{"compound": "Cr3GaSe8Zn2", "space_group": "R-3m, No. 166", "method": "r2SCAN", "largest magnetic moment from the spin density integrated over an atomic sphere [μB]": 2.90}